formula; space group; functional; remark; energy of mixing from LaNbS4 and LuNbS4 in the I41/a structure [meV/atom]
LaLuNb2S8; I-4; B3LYP; doubtful: it includes the strain energy of another functional's geometry; 9.407